Crystal & Symmetry & System & Method & Remark & Effective mass of electrons [m0] \\
\hline
ordered Zr$_{0.25}$Ti$_{0.75}$O$_2$ & P2 & under uniaxial strain of -1.6% in the [001] direction & r²SCAN & doubtful & 4.15 \\
TaSbO$_5$ & I4mm & - & PBEsol & - & 0.92 \\
FeAsS & P21/c & +6.75% shear strain between [100] and [010] & WC & doubtful & 0.76 \\
Ba$_3$GaPO$_7$ & P6$_3$mc & - & r²SCAN & - & 0.54 \\
Li$_6$CdCl$_8$ & Fm-3m & - & PBE & - & 0.46 \\
GaB$_2$N$_3$ & C2/m & - & r2SCAN+rVV10 & - & 0.60 \\
In$_2$Al$_3$BN$_6$ & Cm & - & r²SCAN & - & 0.27 \\
HfPtS$_2$Se$_2$ & P3m1 & under uniaxial strain of +1% in the [1-100] direction & PBE+D3(BJ) & doubtful: the gap is so narrow that the bands may be inverted & 0.49 \\
ordered Ga$_{0.5}$Al$_{0.5}$P$_{0.5}$As$_{0.5}$ & P3m1 & (0001) plane strained biaxially by +0.5% & LDA & doubtful & 0.15 \\
2H-InCuO$_2$ & P6$_3$/mmc & under an applied pressure of 3 GPa & PBE & - & 0.48 \\
Ga2ScInN4 & P2/m & - & PBEsol & - & 0.28 \\
Mg2Zn3O5 & Imm2 & -0.5% biaxial strain in the (001) plane & PBEsol & - & 0.24 \\
GaAlO$_3$ & R3m & (11-20) plane strained biaxially by +1.6%, remaining dimensions unchanged & TASK & - & 0.34 \\
SiC$_3$ & Imm2 & under uniaxial strain of +1% in the [100] direction & PBE+D3(BJ) & - & 0.41 \\
ordered GaP$_{0.75}$As$_{0.25}$ & Cm & - & PBEsol & - & 0.08 \\
Pb6SeS5 & C2/m & +1.5% biaxial strain in the (010) plane & PBE & - & 0.16 \\